DFT results

compound & space group & system & method & mean linear thermal expansion from 300 K to 1600 K in dynamics under a potential corrected by DFT [10⁻⁶/K] \\
\hline
orthorhombic TaSi & Immm, no. 71 & temperature: 1600 & PET-MAD corrected by r²SCAN, by classical dynamics & 6.4 \\